{"compound": "C6HCl6N", "space_group": "Pbcm", "method": "r²SCAN+rVV10 shifted to the HSE06 gap", "a-axis refractive index at 589 nm": 1.92, "refractive index along the b axis at 589 nm": 2.04, "refractive index along the c axis at 589 nm": 1.66}